DFT results

the ligand-exchange pathway from ScCl3 + Ga(CH3)3 to Sc(CH3)Cl2 + Ga(CH3)2Cl in the gas phase was studied in ωB97X-D3(BJ), where its Ga-Cl distance (new bond in the second product) equals 2.17 Å, its Ga-Cl Mayer bond order (new bond in the second product) equals 1.04 and its Hirshfeld charge on the Ga in the second product equals 0.53 e.
Within r²SCAN, Hf at the Mo(110)/β-Si3N4(0001) coincidence interface (most stable site, one solute atom per 1.05 nm², matched at 15:2 surface cells, rotated by 19.5°, Si3N4 strained by 3.6% and 1.5%) (remark: an idealized interface, with no sites tried inside the Si3N4) is found to have a shortest Hf-N distance from the solute of 2.16 Å, a shortest Hf-Mo distance from the solute of 2.79 Å, a Bader charge of the Hf solute of 1.56 e and a Voronoi volume of the Hf solute of 16.5 Å³.
The etch step *OH + *OH → *O + H2O(g) (H2O forming from OH and a neighbouring OH; once the site has reacted with 2 HF) on clean alpha-Al2O3 (1-102) (1.22 nm² cell) was studied in r²SCAN+rVV10 (remark: not checked against measurements; the initial surface may have a lower form), where its reaction energy (to the separated products) equals 4.11 eV.
Within HISS, O_i point defect near the interface of a-Al2O3 on a-InGaZn4O7 (6.4 Å into the amorphous InGaZn4O7 from interface 2, bonded to 3 In at charge 0, bonded to 3 In at charge -2) (remark: one site in one model; includes a wider rearrangement of the stack; the defect moves or rebonds away from this site; not converged with the cell's size; its depth differs with its charge; the same calculation in HSE06 missed its lab check) is found to have an effective correlation energy U (charge -1) of -1.00 eV.
Within r²SCAN, an O atom (bonded to 4 In; 2.62 Å from the defect) at an O vacancy holding one H (charge +1; as H on metal; the missing O was bonded to 4 In; nearest metals In at 2.2 Å, In at 2.3 Å, In at 2.3 Å, In at 2.6 Å and In at 3.9 Å) in amorphous In2O3 (remark: such values missed their lab check; a learned potential made the glass) is found to have a quadrupole coupling C_Q of ¹⁷O of -2.50 MHz and a field-gradient asymmetry η of 0.30.
Within HSE06 on r²SCAN geometries, an In atom (bonded to 5 O; 3.79 Å from the defect) at interstitial H (charge -1; as H on metal; nearest metals Ga at 1.5 Å, Ga at 1.7 Å, Ga at 2.9 Å, In at 3.0 Å and In at 3.3 Å) in amorphous oxide of In and Ga in the atomic ratio 1:1 (remark: such values missed their lab check, which had only other elements; a learned potential made the glass; usually not the lowest form at this charge) is found to have a quadrupole coupling C_Q of ¹¹⁵In of 169 MHz.
Within r²SCAN, a complex of a Hf monovacancy and a Si-on-Hf antisite in hafnon (HfSiO4) (charge -4, C2 symmetry, local vibrational mode: the 2nd highest of 3 found about its light atoms, in a phonon gap) (remark: its lab check passed, but had no case like this) is found to have a harmonic wavenumber of 758 cm-1 and a harmonic wavenumber (³⁰Si in place of ²⁸Si at the defect's Si) of 751 cm-1.
Within ωB97M-V//r²SCAN+rVV10, the reaction Hf(acac)2* + F* + Sn(acac)2(g) → Hf(acac)3* + SnF(acac)(g) at a top Hf atom (originally bonded to 6 F; already out on the surface, 6.3 Å from its lattice site) on m-HfO2(-111) fluorinated to 18.3 F per nm² (in a rebuilt form of the surface, 1.31 nm² cell) (remark: not checked against measurements; crowded by its periodic images; the surface has many rebuilt forms, and lower ones may exist; the surface is metastable, as it has a lower form) is found to have a reaction energy of the ligand's uptake of -0.42 eV.
A Ga atom (bonded to 4 O at 1.82 to 1.90 Å) in amorphous Ga2O3 (defect-free, quenched sample 7) was studied in r²SCAN (remark: such values missed their lab check; a learned potential made the glass), where its quadrupole coupling C_Q of ⁷¹Ga equals 20.1 MHz and its field-gradient asymmetry η equals 0.72.
Within r²SCAN+rVV10, a surface Si atom (bonded to 3 O, and to O of the adsorbate; 3.3 Å below the adsorbate-free surface's top heavy atom) beside adsorbed atomic O on F/a-SiO2 at 4.1 F atoms nm⁻² (coverage 0.69 per nm²) (remark: one small patch, and a learned potential made the glass; the surface is metastable, as it has a lower form; a bond of the surface opens) is found to have a shortest bond length Si-O of 1.60 Å, a longest bond length Si-O of 1.62 Å and a bond length Si-O (to the adsorbate) of 1.66 Å.
Within r²SCAN, an O atom (bonded to 1 In and 2 Ga; 2.56 Å from the defect) at an O vacancy (charge 0; the missing O was bonded to 2 In and 2 Ga; nearest metals Ga at 1.0 Å, Ga at 2.2 Å, In at 2.2 Å, In at 2.8 Å and Ga at 3.2 Å) in amorphous oxide of In and Ga in the atomic ratio 1:5 (remark: not checked against measurements; a learned potential made the glass; with the core hole its sign may differ) is found to have an initial-state O 1s binding-energy shift (relative to its element's mean in the defect-free film) of 0.46 eV and an initial-state O 1s binding-energy shift (relative to the same atom without the defect) of 0.31 eV.
The band of the antisymmetric C-H stretch of CH3 bonded to N (the lower in wavenumber of 2 such; 4 modes per cell) at the reacting site after the step Ti(NMe2)4 → Ti(NMe2)3* + NMe2* on Ru(0001) + 1/4 ML O (hcp hollows, 2×2) (1.0 nm² cell) was studied in GGA-PBEsol (remark: not checked against measurements; the product may have lower forms), where its infrared intensity (per cell, field normal to the surface) equals 41 km/mol.